Simulation summary

Formula; Space group; Functional; Formation energy [eV per atom]
Na2TlTaTe4; I-42m; HSEsol; -0.58